Relaxed structures from a DFT study of a vacancy of Zn in ZnTe (F-43m)

They can include metastable forms and reference structures, such as a clean host or a free molecule. Learned potentials proposed many of the starting structures, and made any amorphous part.

The perfect supercell (128 Te and 128 Zn atoms), relaxed in HSEsol:
256
Lattice="-12.1394 12.1394 12.1394 12.1394 -12.1394 12.1394 12.1394 12.1394 -12.1394" pbc="T T T"
Zn 12.139 9.105 -9.104
Zn 9.104 12.14 -9.104
Te 7.587 7.587 -7.587
Te 13.656 7.587 -7.587
Te 10.622 10.622 -7.587
Te 7.587 13.657 -7.587
Zn 6.069 6.07 -6.07
Zn 12.139 6.07 -6.069
Zn 9.104 9.105 -6.069
Zn 6.069 12.14 -6.069
Te 7.587 4.552 -4.552
Te 13.656 4.552 -4.552
Te 4.552 7.587 -4.552
Te 10.621 7.587 -4.552
Te 7.587 10.622 -4.552
Te 4.552 13.657 -4.552
Zn 6.069 3.035 -3.035
Zn 12.139 3.035 -3.035
Zn 18.208 3.035 -3.035
Zn 3.034 6.07 -3.035
Zn 9.104 6.07 -3.035
Zn 15.174 6.07 -3.035
Zn 6.069 9.105 -3.035
Zn 12.139 9.105 -3.035
Zn 3.034 12.139 -3.035
Zn 9.104 12.14 -3.035
Zn 6.069 15.174 -3.035
Zn 3.034 18.209 -3.034
Te 1.517 1.517 -1.517
Te 7.587 1.517 -1.517
Te 13.656 1.517 -1.517
Te 19.726 1.517 -1.517
Te 4.552 4.552 -1.517
Te 10.621 4.552 -1.517
Te 16.691 4.552 -1.517
Te 1.517 7.587 -1.517
Te 7.587 7.587 -1.517
Te 13.656 7.587 -1.517
Te 4.552 10.622 -1.517
Te 10.621 10.622 -1.517
Te 1.517 13.657 -1.517
Te 7.587 13.657 -1.517
Te 4.552 16.692 -1.517
Te 1.517 19.727 -1.517
Zn 0 0 0
Zn 6.069 0 0
Zn 12.139 0 0
Zn 18.209 0 0
Zn 3.034 3.035 0
Zn 9.104 3.035 0
Zn 15.174 3.035 0
Zn -0.001 6.07 0
Zn 6.069 6.07 0
Zn 12.139 6.07 0
Zn 3.034 9.104 0
Zn 9.104 9.104 0
Zn -0.001 12.139 0
Zn 6.069 12.139 0
Zn 3.034 15.174 0
Zn 0 18.209 0
Te 1.517 -1.517 1.518
Te 7.586 -1.517 1.518
Te 13.656 -1.517 1.518
Te 19.726 -1.517 1.518
Te -1.518 1.517 1.518
Te 4.552 1.518 1.518
Te 10.621 1.517 1.518
Te 16.691 1.517 1.518
Te 1.517 4.552 1.518
Te 7.587 4.552 1.518
Te 13.656 4.552 1.518
Te -1.518 7.587 1.517
Te 4.552 7.587 1.517
Te 10.621 7.587 1.518
Te 1.517 10.622 1.518
Te 7.587 10.622 1.518
Te -1.518 13.657 1.518
Te 4.552 13.657 1.518
Te 1.517 16.692 1.518
Te -1.518 19.727 1.518
Zn 6.069 -3.035 3.035
Zn 12.139 -3.035 3.035
Zn 18.209 -3.035 3.035
Zn 3.034 0 3.035
Zn 9.104 0 3.035
Zn 15.174 0 3.035
Zn -0.001 3.035 3.035
Zn 6.069 3.035 3.035
Zn 12.139 3.035 3.035
Zn 18.209 3.035 3.035
Zn -3.036 6.07 3.035
Zn 3.034 6.07 3.035
Zn 9.104 6.07 3.035
Zn 15.174 6.07 3.035
Zn -0.001 9.104 3.035
Zn 6.069 9.104 3.035
Zn 12.139 9.104 3.035
Zn -3.036 12.139 3.035
Zn 3.034 12.139 3.035
Zn 9.104 12.139 3.035
Zn -0.001 15.174 3.035
Zn 6.069 15.174 3.035
Zn -3.035 18.209 3.035
Zn 3.034 18.209 3.035
Te 7.586 -4.552 4.553
Te 13.656 -4.552 4.553
Te 4.552 -1.517 4.553
Te 10.621 -1.517 4.553
Te 16.691 -1.517 4.553
Te 1.517 1.518 4.553
Te 7.586 1.517 4.553
Te 13.656 1.517 4.553
Te -1.518 4.552 4.552
Te 4.552 4.552 4.553
Te 10.621 4.552 4.553
Te 16.691 4.552 4.552
Te -4.553 7.587 4.552
Te 1.517 7.587 4.552
Te 7.587 7.587 4.552
Te 13.656 7.587 4.552
Te -1.518 10.622 4.552
Te 4.552 10.622 4.552
Te 10.621 10.622 4.552
Te -4.553 13.657 4.552
Te 1.517 13.657 4.552
Te 7.587 13.657 4.553
Te -1.518 16.692 4.552
Te 4.552 16.692 4.553
Zn 6.069 -6.07 6.07
Zn 12.139 -6.07 6.07
Zn 3.034 -3.035 6.07
Zn 9.104 -3.035 6.07
Zn 15.174 -3.035 6.07
Zn 0 0 6.07
Zn 6.069 0 6.07
Zn 12.139 0 6.07
Zn -3.035 3.035 6.07
Zn 3.034 3.035 6.07
Zn 9.104 3.035 6.07
Zn 15.174 3.035 6.07
Zn -6.07 6.07 6.07
Zn -0.001 6.07 6.07
Zn 6.069 6.07 6.07
Zn 12.139 6.07 6.07
Zn -3.036 9.104 6.07
Zn 3.034 9.104 6.07
Zn 9.104 9.104 6.07
Zn -6.07 12.139 6.07
Zn -0.001 12.139 6.07
Zn 6.069 12.139 6.07
Zn -3.035 15.174 6.07
Zn 3.034 15.174 6.07
Te 7.586 -7.587 7.587
Te 13.656 -7.587 7.587
Te 4.552 -4.552 7.587
Te 10.621 -4.552 7.587
Te 1.517 -1.517 7.587
Te 7.586 -1.517 7.588
Te 13.656 -1.517 7.587
Te -1.518 1.518 7.587
Te 4.552 1.518 7.588
Te 10.621 1.518 7.587
Te -4.553 4.552 7.587
Te 1.517 4.553 7.587
Te 7.587 4.552 7.587
Te 13.656 4.552 7.587
Te -7.588 7.587 7.587
Te -1.518 7.587 7.587
Te 4.552 7.587 7.587
Te 10.621 7.587 7.587
Te -4.553 10.622 7.587
Te 1.517 10.622 7.587
Te 7.587 10.622 7.587
Te -7.588 13.657 7.587
Te -1.518 13.657 7.587
Te 4.552 13.657 7.587
Zn 12.139 -9.105 9.105
Zn 9.104 -6.07 9.105
Zn 6.069 -3.035 9.105
Zn 12.139 -3.035 9.105
Zn 3.034 0 9.105
Zn 9.104 0 9.105
Zn -0.001 3.035 9.105
Zn 6.069 3.035 9.105
Zn 12.139 3.035 9.105
Zn -3.036 6.07 9.105
Zn 3.034 6.07 9.105
Zn 9.104 6.07 9.105
Zn -6.07 9.105 9.105
Zn -0.001 9.105 9.105
Zn 6.069 9.105 9.105
Zn 12.139 9.105 9.105
Zn -9.105 12.139 9.105
Zn -3.035 12.139 9.105
Zn 3.034 12.139 9.105
Zn 9.104 12.139 9.105
Te 10.621 -7.587 10.622
Te 7.586 -4.552 10.622
Te 4.552 -1.517 10.622
Te 10.621 -1.517 10.622
Te 1.517 1.518 10.622
Te 7.586 1.518 10.622
Te -1.518 4.552 10.622
Te 4.552 4.552 10.622
Te 10.621 4.552 10.622
Te -4.553 7.587 10.622
Te 1.517 7.587 10.622
Te 7.587 7.587 10.622
Te -7.588 10.622 10.622
Te -1.518 10.622 10.622
Te 4.552 10.622 10.622
Te 10.622 10.622 10.622
Zn 9.104 -9.105 12.14
Zn 6.069 -6.07 12.139
Zn 3.034 -3.035 12.14
Zn 9.104 -3.035 12.14
Zn -0.001 0 12.14
Zn 6.069 0 12.14
Zn -3.035 3.035 12.14
Zn 3.034 3.035 12.14
Zn 9.104 3.035 12.14
Zn -6.07 6.07 12.14
Zn -0.001 6.07 12.14
Zn 6.069 6.07 12.14
Zn -9.105 9.105 12.14
Zn -3.036 9.105 12.14
Zn 3.034 9.105 12.14
Zn 9.104 9.105 12.14
Te 7.587 -7.587 13.657
Te 4.552 -4.552 13.657
Te 1.517 -1.518 13.657
Te 7.586 -1.518 13.657
Te -1.518 1.517 13.657
Te 4.552 1.517 13.657
Te -4.553 4.552 13.657
Te 1.517 4.552 13.657
Te 7.587 4.552 13.657
Te -7.588 7.587 13.657
Te -1.518 7.587 13.657
Te 4.552 7.587 13.657
Zn 6.069 -3.035 15.174
Zn 3.034 0 15.174
Zn -0.001 3.035 15.175
Zn 6.069 3.035 15.174
Zn -3.036 6.07 15.175
Zn 3.034 6.07 15.175
Te 4.552 -1.518 16.692
Te 1.517 1.517 16.692
Te -1.518 4.552 16.692
Te 4.552 4.552 16.692
Zn 3.034 -3.035 18.209
Zn -0.001 0 18.209
Zn -3.035 3.035 18.209
Zn 3.034 3.035 18.209
Te 1.517 -1.517 19.727
Te -1.518 1.517 19.727

A periodic cell (128 Te and 127 Zn atoms), relaxed in HSEsol:
255
Lattice="-12.1394 12.1394 12.1394 12.1394 -12.1394 12.1394 12.1394 12.1394 -12.1394" pbc="T T T"
Zn 12.148 9.111 -9.095
Zn 9.119 12.14 -9.096
Te 13.662 7.605 -7.566
Te 10.637 10.629 -7.565
Te 7.6 13.654 -7.574
Zn 12.138 6.073 -6.07
Zn 9.108 9.102 -6.065
Zn 6.078 12.14 -6.054
Te 7.576 4.562 -4.562
Te 16.686 7.543 -4.584
Te 4.548 7.607 -4.543
Te 10.628 7.594 -4.545
Te 7.608 10.629 -4.536
Te 4.557 13.656 -4.54
Zn 6.065 3.044 -3.035
Zn 15.174 6.042 -3.046
Zn 9.104 6.073 -3.036
Zn 6.078 9.111 -3.026
Zn 12.149 9.108 -3.024
Zn 3.032 12.142 -3.025
Zn 9.111 12.134 -2.987
Zn 6.069 15.183 -3.031
Te 1.525 1.522 -1.519
Te 10.607 4.536 -1.525
Te 16.694 4.538 -1.52
Te 4.554 4.566 -1.518
Te 13.642 7.543 -1.531
Te 7.607 7.605 -1.512
Te 4.552 10.621 -1.513
Te 10.692 10.667 -1.489
Te 1.515 13.661 -1.509
Te 7.585 13.662 -1.511
Te 4.553 16.705 -1.52
Zn 0.009 0.003 -0.002
Zn 6.06 0.003 0.003
Zn 12.133 0.003 0.002
Zn 18.215 0.003 -0.002
Zn 3.034 3.047 0
Zn 9.093 3.026 0.003
Zn 15.174 3.026 0
Zn 12.127 6.042 0
Zn 18.22 6.042 0
Zn 6.079 6.082 0
Zn 15.174 9.02 0
Zn 3.034 9.098 0
Zn 9.138 9.131 0.002
Zn 6.07 12.135 0.004
Zn 9.124 15.132 0.021
Zn 3.034 15.186 0
Zn 3.034 21.237 0
Te 1.522 -1.518 1.518
Te 7.577 -1.508 1.522
Te 13.654 -1.505 1.52
Te 19.735 -1.507 1.525
Te -1.506 1.516 1.523
Te 4.543 1.522 1.519
Te 10.612 1.517 1.522
Te 16.696 1.516 1.522
Te 7.567 4.537 1.518
Te 13.654 4.538 1.52
Te 1.515 4.566 1.519
Te 10.59 7.543 1.513
Te 16.705 7.543 1.532
Te 4.555 7.588 1.522
Te 1.516 10.621 1.513
Te 7.601 10.629 1.515
Te 4.553 13.661 1.509
Te 1.516 16.705 1.52
Te -1.509 19.746 1.514
Te 13.609 10.431 1.565
Zn 6.065 -3.029 3.044
Zn 12.134 -3.019 3.04
Zn 3.039 -0.004 3.036
Zn 9.09 0.008 3.046
Zn 15.172 0.003 3.042
Zn 0.003 3.044 3.035
Zn 6.055 3.031 3.05
Zn 12.132 3.029 3.042
Zn 18.215 3.027 3.042
Zn 9.077 6.044 3.043
Zn 15.174 6.042 3.047
Zn -3.035 6.073 3.036
Zn 3.04 6.068 3.044
Zn -0.01 9.111 3.026
Zn 6.079 9.111 3.031
Zn 3.037 12.142 3.025
Zn 9.137 12.15 3.018
Zn 0 15.183 3.031
Zn 6.084 15.17 3.021
Zn 3.034 18.221 3.044
Zn 12.074 8.996 3.1
Te 19.723 -4.544 4.549
Te 1.521 7.607 4.543
Te -1.54 10.629 4.537
Te 4.557 10.631 4.543
Te 1.512 13.656 4.54
Te 7.603 13.657 4.538
Te -1.528 16.701 4.542
Te 4.552 16.676 4.533
Te 13.654 -4.531 4.554
Te 4.549 -1.51 4.567
Te 10.617 -1.504 4.557
Te 16.699 -1.507 4.561
Te 1.524 1.523 4.551
Te 7.572 1.518 4.569
Te 13.652 1.517 4.562
Te 4.546 4.549 4.573
Te 10.616 4.546 4.558
Te 16.699 4.536 4.567
Te -1.508 4.562 4.562
Te 13.661 7.543 4.584
Te 7.583 7.588 4.552
Te 10.617 10.611 4.557
Zn 6.077 18.184 6.043
Zn 12.139 -6.059 6.056
Zn 18.192 -6.044 6.075
Zn 3.036 -3.009 6.104
Zn 9.11 -3.036 6.064
Zn 15.166 -3.02 6.069
Zn 0.047 -0.006 6.076
Zn 6.052 0.01 6.102
Zn 12.127 0.008 6.084
Zn -3.035 3.045 6.07
Zn 3.056 2.993 6.09
Zn 9.093 3.038 6.081
Zn 15.171 3.026 6.081
Zn 12.131 6.044 6.097
Zn -6.069 6.073 6.07
Zn 0.017 6.095 6.064
Zn 6.069 6.081 6.083
Zn -3.04 9.103 6.066
Zn 3.042 9.12 6.071
Zn 9.098 9.104 6.076
Zn -0.009 12.14 6.055
Zn 6.081 12.147 6.055
Zn -3.036 15.185 6.07
Zn 3.037 15.166 6.058
Te 10.625 -4.551 7.587
Te 7.591 -1.528 7.582
Te 13.651 -1.508 7.597
Te -1.502 1.504 7.604
Te 4.557 1.515 7.648
Te 10.605 1.518 7.602
Te 13.656 4.537 7.607
Te -4.543 4.562 7.598
Te 1.592 4.61 7.583
Te 7.586 4.562 7.588
Te -1.515 7.596 7.59
Te 4.554 7.608 7.586
Te 10.622 7.588 7.591
Te -4.568 10.629 7.566
Te 1.509 10.633 7.578
Te 7.591 10.636 7.583
Te -1.531 13.654 7.574
Te 4.556 13.656 7.577
Te 1.509 16.676 7.573
Te 1.545 -1.472 7.658
Zn -0.261 3.39 8.844
Zn 6.134 -3.144 9.04
Zn 9.131 -6.095 9.097
Zn 15.168 -6.072 9.095
Zn 12.129 -3.029 9.108
Zn 9.071 0.011 9.122
Zn 12.124 3.031 9.119
Zn -3.041 6.095 9.121
Zn 9.09 6.081 9.105
Zn 15.174 6.082 9.095
Zn -6.079 9.111 9.096
Zn 0.01 9.112 9.115
Zn 6.075 9.121 9.099
Zn 12.143 9.111 9.095
Zn -3.051 12.14 9.097
Zn 3.036 12.143 9.098
Zn 9.118 12.147 9.093
Zn -0.007 15.167 9.098
Zn 6.076 15.168 9.098
Zn 3.121 -0.04 9.236
Zn 6.016 3.152 9.158
Zn 3.143 6.081 9.202
Te 10.641 -7.602 10.622
Te 7.618 -4.597 10.627
Te 13.653 -4.551 10.618
Te 4.599 -1.708 10.574
Te 10.607 -1.51 10.624
Te 7.526 1.515 10.617
Te 10.601 4.549 10.628
Te -4.562 7.607 10.626
Te 1.52 7.602 10.625
Te 7.588 7.608 10.62
Te 13.652 7.588 10.618
Te -7.592 10.621 10.622
Te -1.527 10.632 10.615
Te 4.554 10.635 10.62
Te 10.631 10.631 10.617
Te -4.565 13.656 10.617
Te 1.512 13.656 10.617
Te 7.597 13.656 10.618
Te 4.454 4.48 10.72
Te -1.522 4.61 10.697
Te 2.047 1.46 11.152
Zn 5.972 6.081 12.031
Zn 9.116 -9.113 12.137
Zn 12.129 -6.057 12.14
Zn 9.07 -3.008 12.138
Zn 5.938 -0.04 12.053
Zn 12.138 -0.004 12.135
Zn 9.084 2.993 12.118
Zn -6.061 6.068 12.145
Zn 12.129 6.067 12.134
Zn -3.034 9.119 12.147
Zn 3.035 9.115 12.14
Zn 9.103 9.119 12.132
Zn 0.13 -0.04 12.226
Zn 0.097 6.081 12.248
Te 4.022 1.46 13.127
Te 7.516 -1.472 13.628
Te 1.615 4.48 13.559
Te 7.591 4.61 13.582
Te 7.601 -7.603 13.665
Te 10.601 -4.535 13.652
Te -1.457 1.515 13.662
Te 10.623 1.523 13.65
Te -4.532 4.549 13.651
Te -7.584 7.588 13.661
Te -1.519 7.608 13.659
Te 4.549 7.601 13.654
Zn 2.948 -0.04 15.043
Zn 9.098 -0.006 15.127
Zn 0.053 3.153 15.121
Zn 2.926 6.081 15.077
Zn 6.059 -3.032 15.164
Zn -3.022 6.081 15.174
Zn 9.11 6.095 15.158
Zn 6.059 9.112 15.164
Zn 6.33 3.391 15.435
Te 4.523 -1.472 16.622
Te 1.512 1.516 16.631
Te 7.58 -4.546 16.685
Te 7.57 1.504 16.676
Te -1.517 4.562 16.691
Te 4.477 4.61 16.696
Te -4.553 7.588 16.688
Zn 3.033 -3.009 18.175
Zn 0.017 0.011 18.177
Zn 6.021 -0.006 18.203
Zn -3.024 3.039 18.198
Zn 3.013 2.993 18.189
Te 4.546 -4.535 19.706
Te 1.519 -1.51 19.712
Te -1.503 1.518 19.71
Te 4.545 1.523 19.728
Te -4.547 4.546 19.721
Te 1.523 4.549 19.706
Zn 3.03 -0.004 21.243
Zn 0.013 3.031 21.229

A periodic cell (128 Te and 127 Zn atoms, charge -1, net moment 1 μB), relaxed in HSEsol:
255
Lattice="-12.1394 12.1394 12.1394 12.1394 -12.1394 12.1394 12.1394 12.1394 -12.1394" pbc="T T T"
Zn 12.141 9.102 -9.096
Zn 9.108 12.139 -9.097
Te 7.595 7.589 -7.578
Te 13.658 7.59 -7.578
Te 10.628 10.624 -7.576
Zn 12.136 6.069 -6.06
Zn 6.077 12.139 -6.066
Zn 9.124 9.097 -6.049
Te 7.587 4.553 -4.553
Te 13.657 4.554 -4.551
Te 4.555 7.587 -4.551
Te 10.646 7.592 -4.527
Te 7.598 10.624 -4.545
Zn 12.135 3.045 -3.038
Zn 18.198 3.046 -3.03
Zn 3.034 6.07 -3.035
Zn 9.114 6.069 -3.037
Zn 15.086 6.13 -2.988
Zn 6.078 9.102 -3.032
Zn 9.137 12.115 -3.01
Zn 6.077 15.171 -3.034
Zn 3.038 18.209 -3.037
Zn 12.227 9.025 -2.946
Te 1.516 1.518 -1.516
Te 7.586 1.517 -1.517
Te 13.656 1.524 -1.517
Te 19.721 1.521 -1.517
Te 4.553 4.553 -1.516
Te 10.622 4.554 -1.517
Te 16.675 4.563 -1.536
Te 1.516 7.588 -1.516
Te 7.595 7.59 -1.515
Te 4.554 10.626 -1.521
Te 10.663 10.606 -1.501
Te 1.518 13.657 -1.518
Te 7.598 13.65 -1.52
Te 4.556 16.689 -1.517
Te 1.518 19.727 -1.518
Te 13.798 7.671 -1.375
Zn 12.185 6.13 -0.087
Zn 6.069 0 0
Zn 12.141 0.006 -0.003
Zn 18.208 0.002 0.004
Zn 3.036 3.034 0.001
Zn 9.108 3.041 -0.004
Zn 15.174 3.058 0
Zn -0.003 6.07 0.004
Zn 6.077 6.073 -0.003
Zn 3.037 9.105 -0.001
Zn 9.136 9.099 0.006
Zn 6.078 12.137 0.003
Zn 3.035 15.173 0.002
Zn 0 18.209 0
Te 1.513 -1.514 1.52
Te 7.585 -1.519 1.519
Te 13.657 -1.517 1.517
Te 19.728 -1.517 1.522
Te 4.552 1.517 1.521
Te 10.621 1.518 1.517
Te 16.688 1.521 1.515
Te 1.516 4.55 1.522
Te 7.59 4.556 1.519
Te 13.638 4.563 1.502
Te 4.553 7.586 1.519
Te 10.65 7.588 1.516
Te 1.516 10.621 1.517
Te 7.595 10.62 1.515
Te -1.518 13.657 1.517
Te 4.555 13.656 1.518
Te 1.518 16.693 1.519
Te -1.517 19.727 1.521
Zn 6.066 -3.032 3.044
Zn 12.139 -3.035 3.035
Zn 18.213 -3.039 3.04
Zn 3.037 -0.002 3.044
Zn 9.104 0.002 3.035
Zn 15.177 0.002 3.035
Zn 0 3.031 3.043
Zn 6.074 3.039 3.035
Zn 12.143 3.047 3.025
Zn 18.201 3.048 3.027
Zn 3.039 6.065 3.04
Zn 9.125 6.088 3.017
Zn 15.147 6.12 2.985
Zn -0.003 9.101 3.035
Zn 6.077 9.107 3.032
Zn 12.185 9.192 2.974
Zn 3.034 12.139 3.035
Zn 9.114 12.142 3.036
Zn -0.003 15.174 3.035
Zn 6.069 15.178 3.04
Zn 3.031 18.212 3.044
Te 13.656 1.521 4.548
Te 19.723 1.527 4.549
Te -1.528 4.556 4.549
Te 10.622 4.555 4.55
Te 16.678 4.583 4.522
Te 7.59 7.586 4.549
Te 13.638 7.603 4.541
Te -1.521 10.622 4.548
Te 7.583 -4.554 4.557
Te 13.658 -4.554 4.552
Te 4.549 -1.519 4.561
Te 10.622 -1.518 4.552
Te 16.695 -1.517 4.555
Te 1.514 1.511 4.564
Te 7.586 1.518 4.553
Te 4.55 4.543 4.562
Te 1.516 7.583 4.555
Te 4.553 10.62 4.552
Te 10.622 10.621 4.551
Te 1.517 13.656 4.552
Te 7.587 13.658 4.552
Te -1.519 16.692 4.553
Te 4.553 16.695 4.557
Zn 6.051 -6.051 6.091
Zn 12.137 -6.07 6.071
Zn 3.04 -3.04 6.102
Zn 9.097 -3.03 6.075
Zn 15.175 -3.037 6.071
Zn 0.024 -0.024 6.104
Zn 6.07 0.003 6.08
Zn 12.139 0.003 6.068
Zn -3.029 3.028 6.077
Zn 3.042 3.015 6.09
Zn 9.107 3.039 6.066
Zn 15.172 3.052 6.052
Zn 0 6.062 6.074
Zn 6.074 6.07 6.066
Zn 12.143 6.08 6.058
Zn -3.053 9.106 6.052
Zn 3.036 9.103 6.071
Zn 9.109 9.109 6.063
Zn -0.004 12.139 6.068
Zn 6.069 12.141 6.071
Zn -3.04 15.171 6.066
Zn 3.03 15.181 6.075
Te 7.584 -7.584 7.588
Te 13.656 -7.587 7.588
Te 4.55 -4.551 7.616
Te 10.621 -4.552 7.587
Te 1.533 -1.533 7.629
Te 7.585 -1.518 7.588
Te 13.657 -1.516 7.587
Te -1.51 1.51 7.595
Te 4.547 1.493 7.612
Te 10.623 1.519 7.586
Te 16.692 1.528 7.576
Te 1.514 4.541 7.594
Te -4.556 4.556 7.578
Te 7.586 4.552 7.587
Te 13.657 4.557 7.584
Te -1.529 7.586 7.576
Te 4.552 7.584 7.588
Te 10.621 7.588 7.587
Te -4.558 10.622 7.584
Te 1.516 10.621 7.587
Te 7.586 10.622 7.588
Te -7.589 13.657 7.587
Te -1.52 13.655 7.586
Te 4.551 13.657 7.587
Zn 12.135 -9.103 9.106
Zn 9.092 -6.059 9.11
Zn 12.133 -3.032 9.107
Zn 9.094 0.004 9.101
Zn 15.176 0.005 9.099
Zn 0.024 3.001 9.129
Zn 6.07 3.025 9.102
Zn 12.14 3.037 9.102
Zn -3.032 6.062 9.105
Zn 3.037 6.061 9.107
Zn 9.105 6.07 9.103
Zn -6.071 9.101 9.103
Zn -0.006 9.103 9.099
Zn 6.069 9.104 9.105
Zn 12.141 9.108 9.099
Zn -3.038 12.139 9.101
Zn 3.031 12.145 9.107
Zn 9.102 12.143 9.106
Zn -6.07 15.174 9.103
Zn 6.008 -2.947 9.152
Zn 3.114 -0.088 9.193
Te 10.618 -7.583 10.623
Te 7.575 -4.536 10.604
Te 10.615 -1.517 10.622
Te 1.533 1.476 10.638
Te 7.585 1.517 10.623
Te -1.512 4.541 10.62
Te 4.549 4.544 10.624
Te 10.622 4.553 10.623
Te -4.551 7.583 10.622
Te 1.513 7.585 10.619
Te 7.586 7.586 10.624
Te -7.588 10.621 10.622
Te -1.519 10.621 10.621
Te 4.551 10.622 10.623
Te 10.621 10.623 10.623
Te 4.468 -1.659 10.764
Zn 12.133 -12.134 12.142
Zn 9.086 -9.087 12.138
Zn 6.019 -6.02 12.113
Zn 9.081 -3.035 12.14
Zn 6.008 -0.047 12.052
Zn 12.133 -0.002 12.137
Zn -3.015 3.015 12.147
Zn 3.039 3.003 12.145
Zn 9.097 3.03 12.135
Zn -6.066 6.065 12.144
Zn 0.002 6.061 12.142
Zn 6.066 6.061 12.137
Zn -9.106 9.105 12.142
Zn -3.035 9.103 12.141
Zn 3.033 9.102 12.139
Zn 9.105 9.103 12.141
Zn 0.087 -0.088 12.22
Te 7.556 -7.556 13.644
Te 4.487 -4.488 13.593
Te 1.659 -1.659 13.573
Te 7.575 -1.499 13.641
Te 10.61 -10.611 13.658
Te 10.618 -4.55 13.654
Te -1.493 1.493 13.652
Te 4.55 1.489 13.656
Te -4.544 4.543 13.655
Te 1.519 4.544 13.654
Te 7.583 4.548 13.659
Te -7.587 7.586 13.659
Te -1.518 7.584 13.657
Te 4.553 7.585 13.658
Zn 6.019 -3.008 15.124
Zn 2.947 -0.047 15.114
Zn 9.09 -6.062 15.167
Zn 9.092 -0.005 15.164
Zn -0.004 3.025 15.175
Zn 6.051 3.014 15.156
Zn -3.039 6.07 15.179
Zn 3.031 6.061 15.171
Zn 9.1 6.065 15.174
Te 7.555 -4.539 16.661
Te 4.535 -1.499 16.681
Te 1.517 1.517 16.69
Te 7.584 1.517 16.689
Te 4.553 4.548 16.688
Te -1.519 4.552 16.692
Zn 6.061 -6.062 18.196
Zn 3.034 -3.035 18.186
Zn -0.005 0.004 18.199
Zn 6.059 -0.005 18.197
Zn -3.04 3.039 18.212
Zn 3.03 3.03 18.203
Zn 6.069 6.065 18.206
Te 4.549 -4.55 19.723
Te 1.517 -1.517 19.72
Te -1.52 1.519 19.729
Zn 3.031 -0.002 21.239
